DFT results

| crystal | space group | system | functional | remark | substitutional energy [eV] |
|---|---|---|---|---|---|
| Rh3P2 | C222 | S substituting for P, 1 in 12 | r²SCAN+D3(BJ) | - | 0.57 |
| Co2Si | Pnma | Cu substituting for Si, 1 in 8 | DFT (PBEsol) | - | 2.81 |
| MoAl5 | #167 | cadmium-for-molybdenum substitution (Cd_Mo), 1 in 8 | OFR2 | doubtful: it includes the strain energy of another functional's geometry | 3.35 |
| Na2GeS3 | #14 | tellurium-for-sulfur substitution (Te_S) (5-fold site), 1 in 12 | DFT (PBEsol) | - | 0.89 |